Simulation summary

We ran PET-OMat-S (machine-learned potential) on AgIr (P4/mmm) (remark: doubtful: the cell and its end members may not have kept one structure) and found that its mixing energy relative to Ir and Ag in the Fm-3m structure is 556.3 meV/atom.